Simulation summary

We ran r2SCAN+D3(BJ) on orthorhombic strontium zinc oxide Sr2ZnO3 in Pnma and found that its ⟨ε_∞⟩ is 3.774 and its n_avg (long-wavelength limit, mean over directions) is 1.943.
We ran HSE06 on hexagonal strontium calcium iodide SrCa2I6 in P-6 (remark: doubtful: it includes the strain energy of another functional's geometry) and found that its excess enthalpy over a mechanical mixture of P-62m SrI2 and P-62m CaI2 is -1.727 meV/atom.
We ran TM on cubic zirconium titanium nitride Zr3TiN in Pm-3m and found that its V/N is 18.0 Å^3/atom.
When Ga2AsSb in P3m1 (at 2 GPa) is calculated with PET-OMAD-S (machine-learned potential), the minimum optical phonon frequency ω_min at the Γ point (imaginary modes negative) is 32.62 cm⁻¹.